Simulation summary

Task: estimate the LDA result for Zr₄CoPt (101) (space group P4/mcc, tetragonal) (6.2 Å thick).
Answer: density of states N(E) averaged over approximately E_F ± 0.2 eV 1.176 states/eV per atom